Simulation summary

Task: estimate the PBEsol result for PtPu (001) (Cmcm) (4.2 Å thick).
Answer: mean distance to the nearest neighbour 2.774 Å, distance between the film's outermost nuclei 2.106 Å and shortest distance between two atoms 2.774 Å

Q: What does r2SCAN give for KTe2Y (10-10) (R-3m) (10.2 Å thick)?
A: The mean distance to the nearest neighbour is 3.079 Å, the distance between the film's outermost nuclei is 11.49 Å and the shortest distance between two atoms is 2.847 Å.

Task: estimate the r2SCAN result for Ni4Si2Zr3 (10-10) (P-62m) (10.9 Å thick).
Answer: mean distance to the nearest neighbour 2.448 Å, distance between the film's outermost nuclei 9.496 Å and shortest distance between two atoms 2.385 Å

Task: estimate the PBEsol result for a (110) film of Zr2PdAl (about 11 Å thick, with Ga for the outermost Al).
Answer: mean distance to the nearest neighbour 2.835 Å, height between the outermost atoms 8.514 Å and distance from a replaced site to the nearest atom of the rest of the film 2.876 Å

Q: What does PBEsol give for Al3CoNiRh (110) (P4mm) (6.2 Å thick)?
A: The mean distance to the nearest neighbour is 2.445 Å, the distance between the film's outermost nuclei is 4.318 Å and the shortest distance between two atoms is 2.349 Å.

Task: estimate the r2SCAN result for Al3Co2 (10-11) (R-3m) (7.1 Å thick).
Answer: mean distance to the nearest neighbour 2.394 Å, distance between the film's outermost nuclei 5.881 Å and shortest distance between two atoms 2.326 Å

Task: estimate the r2SCAN result for lead diselenide (100) (I4/mcm) (6.4 Å thick).
Answer: mean distance to the nearest neighbour 2.601 Å, distance between the film's outermost nuclei 5.030 Å and shortest distance between two atoms 2.368 Å

Q: What does r2SCAN give for Cu3Pd4Sn2 (001) (C2/m) (15.9 Å thick)?
A: The mean distance to the nearest neighbour is 2.628 Å, the distance between the film's outermost nuclei is 14.70 Å and the shortest distance between two atoms is 2.531 Å.

Task: estimate the PBEsol result for a (110) film of ScPt2In (about 9 Å thick, with Ga for the outermost In).
Answer: mean distance to the nearest neighbour 2.684 Å, height between the outermost atoms 6.851 Å and distance from a replaced site to the nearest atom of the rest of the film 2.690 Å

Q: What does PBEsol give for FeMn3Ni2 (110) (P4/mmm) (4.0 Å thick)?
A: The mean distance to the nearest neighbour is 2.410 Å, the distance between the film's outermost nuclei is 2.612 Å and the shortest distance between two atoms is 2.390 Å.

Task: estimate the r²SCAN+D3(BJ) result for a two-dimensional crystal of ordered W0.2Mo0.8Se2 (Cm) (1 layer thick).
Answer: mean distance to the nearest neighbour 2.526 Å, height between the outermost atoms 3.322 Å, lattice constant a 3.304 Å and lattice constant b 28.61 Å

Task: estimate the r2SCAN result for Ga5Sr (11-20) (P6/mmm) (11.4 Å thick).
Answer: mean distance to the nearest neighbour 2.762 Å, distance between the film's outermost nuclei 8.915 Å and shortest distance between two atoms 2.586 Å

Task: estimate the r2SCAN result for CuNb2Ti (110) (P4mm) (9.2 Å thick).
Answer: mean distance to the nearest neighbour 2.667 Å, distance between the film's outermost nuclei 6.877 Å and shortest distance between two atoms 2.631 Å

Q: What does r2SCAN give for BCCuY (100) (P4/nmm) (7.1 Å thick)?
A: The mean distance to the nearest neighbour is 1.857 Å, the distance between the film's outermost nuclei is 5.275 Å and the shortest distance between two atoms is 1.407 Å.

Q: What does r2SCAN give for the (10-10) surface of Ti3In3Al2 (P-62m) (6.4 Å film)?
A: The mean distance to the nearest neighbour is 2.780 Å, the distance between the film's outermost nuclei is 4.762 Å and the shortest distance between two atoms is 2.673 Å.

Q: What does r2SCAN give for Hg2O3Zn (100) (Cmc2_1) (10.5 Å thick)?
A: The mean distance to the nearest neighbour is 2.004 Å, the distance between the film's outermost nuclei is 8.469 Å and the shortest distance between two atoms is 1.909 Å.

Q: What does HSE06 give for CsLiO4Se (110) (F-43m) (11.5 Å thick)?
A: The mean distance to the nearest neighbour is 1.856 Å, the distance between the film's outermost nuclei is 9.907 Å and the shortest distance between two atoms is 1.614 Å.

Q: What does HSE06 give for double perovskite BiLuO6Sr2 (010) (5.9 Å thick)?
A: The mean distance to the nearest neighbour is 2.103 Å, the distance between the film's outermost nuclei is 5.024 Å and the shortest distance between two atoms is 1.994 Å.

Task: estimate the r²SCAN+rVV10 result for a two-dimensional crystal of ordered SnS0.5Se0.5 (Pmc2_1) (4 ML).
Answer: mean distance to the nearest neighbour 2.661 Å, height between the outermost atoms 20.01 Å and mean spacing of the layers 5.691 Å

Task: estimate the r²SCAN+rVV10 result for a two-dimensional crystal of Ge2O3 (R-3) (1 layer thick).
Answer: mean distance to the nearest neighbour 1.905 Å, height between the outermost atoms 4.096 Å and lattice constant a 4.843 Å

Task: estimate the r2SCAN result for Ag2BaSrZn2 (11-20) (P-3m1) (6.9 Å thick).
Answer: mean distance to the nearest neighbour 2.861 Å, distance between the film's outermost nuclei 4.650 Å and shortest distance between two atoms 2.600 Å

Q: What does PBEsol give for GdO3Ti (100) (Pnma) (11.2 Å thick) (remark: doubtful)?
A: The mean distance to the nearest neighbour is 2.018 Å, the distance between the film's outermost nuclei is 10.20 Å and the shortest distance between two atoms is 1.841 Å.

Q: What does r2SCAN give for CuLaMg (10-10) (P-62m) (13.2 Å thick)?
A: The mean distance to the nearest neighbour is 2.873 Å, the distance between the film's outermost nuclei is 12.15 Å and the shortest distance between two atoms is 2.684 Å.

Task: estimate the r2SCAN result for NiAs-type titanium monosulphide (11-20) (4.8 Å thick).
Answer: mean distance to the nearest neighbour 2.377 Å, distance between the film's outermost nuclei 3.566 Å and shortest distance between two atoms 2.329 Å

Task: estimate the r2SCAN result for the (001) surface of SrY2Ni4Ga2 (C2/m) (7.8 Å film).
Answer: mean distance to the nearest neighbour 2.536 Å, distance between the film's outermost nuclei 5.980 Å and shortest distance between two atoms 2.395 Å

Task: estimate the r2SCAN result for Ga3InPSb3 (010) (P1) (10.7 Å thick).
Answer: mean distance to the nearest neighbour 2.526 Å, distance between the film's outermost nuclei 9.580 Å and shortest distance between two atoms 2.335 Å

Q: What does rVV10 give for a two-dimensional crystal of chromium thiochloride (P3m1) (3 ML)?
A: The mean distance to the nearest neighbour is 2.400 Å, the height between the outermost atoms is 14.34 Å and the mean spacing of the layers is 5.791 Å.

Q: What does r2SCAN give for AsTi2 (001) (Pnma) (16.3 Å thick)?
A: The mean distance to the nearest neighbour is 2.565 Å, the distance between the film's outermost nuclei is 14.56 Å and the shortest distance between two atoms is 2.525 Å.

Q: What does HSE06+D3 give for a two-dimensional crystal of Ga4S2SeTe (Pm) (2 ML)?
A: The mean distance to the nearest neighbour is 2.392 Å, the height between the outermost atoms is 13.41 Å and the mean spacing of the layers is 8.362 Å.

Q: What does r2SCAN give for GaHf4InN2 (11-20) (P-6m2) (8.0 Å thick)?
A: The mean distance to the nearest neighbour is 2.331 Å, the distance between the film's outermost nuclei is 6.447 Å and the shortest distance between two atoms is 2.075 Å.

Task: estimate the r2SCAN result for Sc4Zn (101) (I4/mmm) (9.6 Å thick).
Answer: mean distance to the nearest neighbour 2.920 Å, distance between the film's outermost nuclei 8.652 Å and shortest distance between two atoms 2.825 Å

Task: estimate the r2SCAN result for Au2BaMg (11-20) (R-3m) (14.1 Å thick).
Answer: mean distance to the nearest neighbour 2.908 Å, distance between the film's outermost nuclei 11.85 Å and shortest distance between two atoms 2.720 Å